DFT results

At the r2SCAN+rVV10 level, Tl3YI6 (R3) shows a theoretical bandgap of 3.14 eV.